Simulation summary

formula; symmetry; case; theory; remark; formation energy [eV]
Ga6Ge5; R-3c, rhombohedral; neutral Ga self-interstitial, 44-atom cell, Ga-rich; DFT (LDA); doubtful: it includes the strain energy of another functional's geometry; 1.28